[DFT (r2SCAN)] RhNb2Ta [Ama2]: bulk modulus = 222 GPa
[r²SCAN+rVV10] ZnN2O6 [R3]: energy above hull = 67 meV/atom, cohesive energy = 3.72 eV/atom, density = 3.31 g/cm³
[r²SCAN+rVV10] NbK2Cl6 [P4/mnc]: volume = 26.3 Å³/atom
[DFT (r2SCAN)] Pd4InAl3 [R-3m]: energy of formation = -0.78 eV/atom
[r²SCAN shifted to the HSE06 gap] AcH3F6 [R3m]: refractive index at 589 nm (across c) = 1.40, refractive index at 589 nm (along c) = 1.39
[DFT (r2SCAN)] Zn2AgSrGe [Imm2]: resistivity times mean free path along worst axis = 17.7 ×10⁻¹⁶ Ω m²
[DFT (r2SCAN)] Ag2Cu4La3 [C2/m]: nearest neighbours (Cu–Cu) = 2.45 Å, nearest neighbours (Cu–Ag) = 2.63 Å, nearest neighbours (La–Cu) = 3.08 Å
[DFT (r2SCAN)] Ga6HfSc [P4/mmm]: electrons per atom (filled shells, Sc 3d) = 2.1, band centre from the Fermi level (filled shells, Sc 3d) = -2.49 eV, electrons per atom (filled shells, Hf 5d) = 3.3, band centre from the Fermi level (filled shells, Hf 5d) = -3.09 eV, electrons per atom (filled shells, Ga 4s) = 1.1, band centre from the Fermi level (filled shells, Ga 4s) = -6.70 eV